First-principles data

Compound & System & Theory & Remark & Result \\
\hline
(111) face of silicon capped with hydrogen atoms & reaction GaCH3(g) + H* → GaH(CH3)* (insertion in a surface bond) at a surface Si atom, 1.15 nm² slab cell & rev-vdW-DF2//r²SCAN+rVV10 & not checked against measurements & activation energy from the adsorbed state 0.54 eV; E$_{TS}$ relative to separated reactants 0.30 eV; reverse activation barrier E$_a$(rev) 1.32 eV; effective energy barrier (largest climb from any state to any later state on the path) 0.54 eV \\
amorphous SiO2 with 4.1 OH per nm² & reaction O-H* + O-As(NMe2)2* → (O)2As(NMe2)* + HNMe2 (later ligand exchange; following O-H* + As(NMe2)3 → O-As(NMe2)2* + HNMe2; the grafted As is bonded to one O of the surface), 1.45 nm² cell & HSE06-D3(BJ)//r²SCAN+rVV10 with a CCSD(T) cluster correction & r2SCAN+rVV10 missed its lab check on barriers; a lower path may exist; one patch of a glass that a learned potential made; the saddle covers only part of the step & E$_a$ 1.13 eV; reverse activation barrier E$_a$,r with respect to the adsorbed products 0.77 eV \\
Ge(111), with one H on each top Ge atom & etch step (*Ge)SiCl3 + Cl(g) → *Ge• + SiCl4(g) (Cl• breaking the last Si-Ge back bond, from the Si side), 1.25 nm² cell & r²SCAN+rVV10 & this method missed its lab check on barriers; no saddle was found; semilocal DFT tends to lower or remove radicals' barriers & E$_{TS}$ − E$_{IS}$ 0.00 eV \\